Computed values

formula	symmetry	case	functional	result
ordered HfS0.5SeTe0.5	P3m1	+0.75% uniaxial deformation along [11-20]	r2SCAN+D3(BJ)	DOS within ~0.2 eV of E_F 0.168 states/eV per atom; strain energy E_s 0.469 meV per atom; uniaxial stress (+ tensile, − compressive) 0.814 GPa
MnCo4Tl2In	Pmmm	-	LDA+SOC	DOS within ~0.2 eV of E_F 0.880 states/eV per atom; maximum site-projected spin moment 3.054 Bohr magnetons; largest magnitude of the atomic orbital moment μ_L 0.027 Bohr magnetons